Simulation summary

We ran transition-state theory with Eckart tunneling on ωB97M-V//ωB97X-D3(BJ) on the gas-phase protolysis Rh(CH2CHCH2)3 + HN(CH3)2 → Rh(CH2CHCH2)2(N(CH3)2) + CH3CHCH2 (remark: this method missed its lab check on rates) and found that its log10 of the rate constant in cm³ molecule⁻¹ s⁻¹ (100 °C, high-pressure limit) is -27.3, its log10 of the rate constant in cm³ molecule⁻¹ s⁻¹ (200 °C, high-pressure limit) is -24.9, its log10 of the rate constant in cm³ molecule⁻¹ s⁻¹ (300 °C, high-pressure limit) is -23.2 and its log10 of the rate constant in cm³ molecule⁻¹ s⁻¹ (400 °C, high-pressure limit) is -22.0.

We ran transition-state theory on HSE06-D3(BJ)//r²SCAN+rVV10 on the reaction [C5H9O2]* + Ru(EtCp)2 → EtCp* + [C5H9O2]Ru(EtCp) (Ru(EtCp)2 = bis(ethylcyclopentadienyl)ruthenium) at a full inhibitor layer of pivalic acid (bound by tBuCOOH + OH* → C5H9O2* + H2O; 2.8 per nm²), less one molecule per cell, on amorphous SiO2 surface with an OH density of 4.1 nm⁻² (in-plane cell area 1.45 nm², pressure of the gas 10 Pa) (remark: not checked against measurements; from a constrained structure, not a true saddle; one patch of a glass that a learned potential made; the slab has a lower form; with estimated vibrations) and found that its log10 of the rate constant of the reaction from the adsorbed state in s⁻¹ (250 °C) is -41.6.

We ran ωB97X-D3(BJ) on gaseous CF2ClBr (name: bromochlorodifluoromethane) and found that its Hirshfeld charge on the C atom is 0.15 e, its Hirshfeld charge on each F atom is -0.07 e, its Hirshfeld charge on the Cl atom is -0.01 e and its Hirshfeld charge on the Br atom is 0.00 e.

When an O atom (bonded to 2 In, 1 Ga and 1 Zn at 1.85 to 2.47 Å) in low-density amorphous InGaZnO4 (4.75 g/cm³) (defect-free, melt-quenched sample 1) is calculated with HSE06 on r²SCAN geometries (remark: such values missed their lab check; a learned potential made the glass), the quadrupole coupling C_Q of ¹⁷O is -3.37 MHz.

When oxygen-deficient Sc-doped rutile TiO2 (2 Ti-site Sc and 1 O vacancy in 8 f.u.) (lowest-energy configuration found, (110) film under +2% biaxial strain, space group Cm, ideal rutile axes with a ≤ b, single domain at 0 K and constant strain) is calculated with GGA-PBEsol (remark: the same calculation in r2SCAN+rVV10 missed its lab check; functionals disagree on whether it's polar; for one orientation of the dopants; the cell is polar, so this may be a frozen ferroelectric's response; r2SCAN+rVV10 missed a lab check of how strain shifts anatase's soft mode; undoped rutile TiO2 comes out much too soft), the polarization induced by 1 MV/cm (normal to the film, in the softer sense) is 2.15 μC/cm² and the energy density stored at 1 MV/cm (normal to the film, in the softer sense) is 1.10 J/cm³.

We ran rev-vdW-DF2//r²SCAN+rVV10 on MgCp2 adsorbed on bare Si(100), with buckled dimers (p(2×2)) (non-dissociative adsorption, θ = 0.85 nm⁻²) (remark: the same calculation in r2SCAN+rVV10 missed its lab check; partly dissociated, with a bond stretched by over 18%) and found that its adsorption energy (negative if bound) is -1.96 eV.

When a wurtzite AlN(0001) capacitor with short-circuited Mo(110) electrodes (single-domain film of 8 cation layers, sharp interfaces, bcc Mo electrodes strained to the film lattice) is calculated with r²SCAN+rVV10 (remark: the same calculation in HSE06 missed its lab check), the electron barrier (interface that the polarization points away from) is 2.28 eV, the electron barrier (interface that the polarization points toward) is 2.92 eV, the hole barrier (interface that the polarization points away from) is 2.66 eV and the hole barrier (interface that the polarization points toward) is 2.03 eV.

We ran scalar-relativistic r²SCAN on a neutral F atom interacting with a neutral Y atom in vacuum (spin treatment: unrestricted, state: lowest found) and found that its expectation value of S² (0.45 Å apart) is 1.00, its expectation value of S² (0.5 Å apart) is 1.01, its expectation value of S² (0.6 Å apart) is 1.01, its expectation value of S² (0.7 Å apart) is 1.01, its expectation value of S² (0.8 Å apart) is 2.00 and its expectation value of S² (0.9 Å apart) is 2.00.

When Ru(CO)4 + SiH2Cl2 → Ru(SiH2Cl)Cl(CO)4 (gas phase, oxidative addition) is calculated with PBE0-D3(BJ)//ωB97X-D3(BJ) (remark: the same calculation in ωB97M-V missed its lab check on transition metals' reaction enthalpies), the reaction enthalpy at 298 K is -89.1 kJ/mol.

We ran HSE06-D3(BJ)//r²SCAN+rVV10 on the reaction SnH3* → SnH* + H2(g) (elimination from an adsorbed fragment; the group's H leaves with one of its own H atoms) at the two atoms of one dimer (Ge-SnH3 and Ge-H) on otherwise H-covered Si(001)-2×1 (2.36 nm² cell) (remark: not checked against measurements; the surface rearranged as it relaxed) and found that its reaction energy (to the separated products) is 0.70 eV, its reaction energy (to the adsorbed products, before desorption) is 0.55 eV and its desorption energy of the gaseous product is 0.15 eV.

We ran PBE0-D3(BJ)//ωB97X-D3(BJ) on the gas-phase dissociative electron attachment e⁻ + TeF6 → TeF5⁻ + F (remark: not checked against measurements) and found that its thermochemical threshold energy at 0 K is -1.12 eV.

When the reaction O-H* + HfCp(NMe2)3 → O-Hf(C5H5)(NMe2)2* + HNMe2 (HfCp(NMe2)3 = (cyclopentadienyl)tris(dimethylamido)hafnium) at a full inhibitor layer of butanoic acid (bound by nPrCOOH + OH* → C4H7O2* + H2O; 5.0 per nm²), less one molecule per cell, on amorphous HfO2 surface with an OH density of 6.7 nm⁻² (in-plane cell area 1.19 nm², pressure of the gas 10 Pa) is calculated with transition-state theory on r²SCAN+rVV10 (remark: not checked against measurements; a surface atom is drawn up, over an unknown barrier; an unconfirmed saddle; one patch of a glass that a learned potential made; with estimated vibrations), the Arrhenius activation energy of the reaction from the adsorbed state (250 °C) is 1.83 eV, the log10 of the prefactor of the reaction from the adsorbed state in s⁻¹ (250 °C) is 10.6, the log10 of the rate constant of the reaction from the adsorbed state in s⁻¹ (250 °C) is -7.1, the log10 of the reverse rate constant in s⁻¹ (250 °C) is 8.0 and the log10 of the reaction probability per collision (250 °C) is -17.9.

When the elementary step CH2CH2I* + * → C2H4* + I* on Ir(111) is calculated with optB88-vdW//rev-vdW-DF2 (remark: the same calculation in rev-vdW-DF2 missed its lab check), the activation barrier from the adsorbed reactant is 0.10 eV.

We ran ωB97M-V//ωB97X-D3(BJ) on gaseous MnO3 (name: manganese trioxide) (remark: the double hybrid and the other functionals disagree) and found that its vertical ionization energy is 12.32 eV.

We ran HSE on Sb on N's site in wurtzite GaN (P63mc) (charge +2, spin 1, about C1 symmetry, nucleus: Ga with 3 N at 1.91 to 1.92 Å and 1 Sb at 2.44 Å, 2.44 Å from the atom with the most spin) (remark: the ground state is unsure) and found that its quadrupole coupling eQVzz/h of ⁶⁹Ga is 27.0 MHz, its field-gradient asymmetry η is 0.29, its net spin on the atom (in its Voronoi cell) is 0.019 electrons, its net s spin on the atom (in its PAW sphere) is -0.004 electrons and its net d spin on the atom (in its PAW sphere) is 0.008 electrons.

We ran HSE on La,F-codoped polar orthorhombic ZrO2 (Pca2₁) with La on 3.12% of cation sites and F on 1.56% of anion sites (zero stress, one Zr31LaO63F special quasirandom structure (SQS)) (remark: not checked against measurements) and found that its lattice constant a is 5.287 Å, its lattice constant b is 5.078 Å and its lattice constant c is 5.107 Å.